clean Co(0001), surface Co atom (bonded to 9 Co, and to 2 C of the adsorbate; 0.2 Å above the adsorbate-free surface's top heavy atom; one of 2 alike) beside intact adsorbed benzotriazole, θ = 1.19 nm⁻² by PBEsol ΔSCF on r2SCAN+rVV10 geometries (remark: its lab check passed, but had no case like this; its calibration, in a metal, may not carry over; about the mean of a spin-split line) → Co 2p3/2 binding energy (referenced to the Fermi level, calibrated to one measured line) 778.20 eV